When a neutral missing S atom (v<sub>S</sub>) (site 2 of 3) in a sheet of ZnPS<sub>3</sub> (vs. pure elements, 30 atoms/cell) is calculated with mBEEF (remark: doubtful: it includes the strain energy of another functional's geometry), the E<sub>form</sub> is 1.46 eV. When a neutral Mn-on-Fe antisite (Mn<sub>Fe</sub>) in FeMn<sub>3</sub>Sc<sub>2</sub> (P6<sub>3</sub>/mmc, #194) (vs. pure elements, 36 atoms/cell) is calculated with SevenNet-l3i5 (machine-learned potential), the E<sub>form</sub> is -0.02 eV.